Calculations on Cu2GeTe3 [Imm2] with r²SCAN+rVV10 yield a second-order elastic constant C11 of 92.1 GPa, a second-order elastic constant C12 of 31.5 GPa, a second-order elastic constant C13 of 53.3 GPa, a second-order elastic constant C22 of 102 GPa, a second-order elastic constant C23 of 42.8 GPa and a second-order elastic constant C33 of 77.2 GPa. With r2SCAN, we obtain for NaYNiH6 [F-43m, #216] a Bader partial charge averaged over Na sites of 0.84 e, a Bader partial charge averaged over Y sites of 1.93 e, a Bader partial charge averaged over Ni sites of 0.28 e and a Bader partial charge averaged over H sites of -0.51 e.